Compound; System; Method; Remark; log10 of the reactive sticking coefficient at 300 °C, neglecting site blocking by the layer
HCOOH* → COOH* + H* on Ir(111) at a MeCp precoverage of 1.9 nm⁻²; slab cell with a surface area of 1.61 nm²; harmonic transition-state theory on r2SCAN+rVV10//rev-vdW-DF2; "the same calculation in rev-vdW-DF2 missed its lab check on clean surfaces' barriers; any barrier to entering the layer is left out"; -0.5
surface reaction MoCl4_ads → MoCl3_ads + Cl_ads on Mo(321) with 7.2 × 10¹⁴ cm⁻² of preadsorbed Cl; slab cell with a surface area of 1.11 nm²; harmonic transition-state theory on optB88-vdW//rev-vdW-DF2; "the same calculation in rev-vdW-DF2 missed its lab check on clean surfaces' barriers; the saddle has no imaginary mode on a rigid slab; the layer rearranges into a higher form than its reference, and a lower one may exist; the saddle is mainly another motion than the bond's breaking; may be too fast, as any rise to the separated fragments isn't counted"; 0.0
the reaction Rh(cod)(Cp)* → Rh(cod)* + (Cp)* on Rh(211) precovered with 11.2 H per nm²; 1.78 nm² cell, cod: 1,5-cyclooctadiene; harmonic transition-state theory on r2SCAN+rVV10//rev-vdW-DF2; "the same calculation in rev-vdW-DF2 missed its lab check on clean surfaces' barriers; the barrier may be too high, as the path starts above the reactants' lowest state; the slab's lower magnetic state isn't used; may be too fast, as any rise to the separated fragments isn't counted"; 0.0
reaction Ru(hfac)2(CO)2* → Ru(hfac)(CO)2* + hfac* on Ru(0001) precovered with 0.6 hfac per nm²; 1.59 nm² cell, hfac: hexafluoroacetylacetonate; harmonic transition-state theory on rev-vdW-DF2; "this method missed its lab check on clean surfaces' barriers; any barrier to entering the layer is left out; DFT didn't follow the whole path; may be too fast, as any rise to the separated fragments isn't counted"; 0.0